LaBiFe$_{2}$O$_{6}$ in R32, no. 155, NSP calculation
functional: WC
remark: doubtful: it includes the strain energy of another functional's geometry
energy relative to the ferromagnetic start: 424.5 meV per Fe atom

perovskite SrFeO$_{3}$, NSP calculation
functional: PW91
remark: doubtful: it includes the strain energy of another functional's geometry
energy relative to the ferromagnetic start: 1025 meV per Fe atom

Fe$_{2}$PBr in P4mm, no. 99, NSP calculation
functional: DFT-LDA
remark: doubtful: it includes the strain energy of another functional's geometry
energy relative to the ferromagnetic start: -121.6 meV per Fe atom

L12 Fe3Al in Pm-3m, spins alternating (111) planes
functional: DFT-LDA
remark: doubtful: it includes the strain energy of another functional's geometry
energy relative to the ferromagnetic start: 177.9 meV per Fe atom

ScBiFe$_{2}$O$_{6}$ in R3, no. 146, NSP calculation
functional: DFT (r2SCAN)
remark: doubtful: it includes the strain energy of another functional's geometry
energy relative to the ferromagnetic start: 769.6 meV per Fe atom

BaFe$_{2}$P$_{2}$I$_{2}$ in Immm, no. 71, magnetic moments reversed on every other (001) plane
functional: DFT (PBE)
remark: doubtful: it includes the strain energy of another functional's geometry
energy relative to the ferromagnetic start: 7.66 meV per Fe atom

Fe3GaC in Pm-3m, no spin
functional: rSCAN
remark: doubtful: it includes the strain energy of another functional's geometry
energy relative to the ferromagnetic start: 262.9 meV per Fe atom

Pb$_{2}$FeNbO$_{6}$ in Pmm2, no. 25, magnetic moments reversed on every other (100) plane
functional: DFT (PBEsol)
remark: doubtful
energy relative to the ferromagnetic start: -62.06 meV per Fe atom